Simulation summary

When orthorhombic Sn$_{2}$MgSrSe$_{4}$ (#65) is calculated with WC, the optical reflectance for 589 nm light is 50.45 %, the refractive index at a wavelength of 589 nm is 3.484, the extinction coefficient at 589 nm is 2.832, the refractive index at a wavelength of 193 nm is 1.462 and the extinction coefficient at 193 nm is 1.987.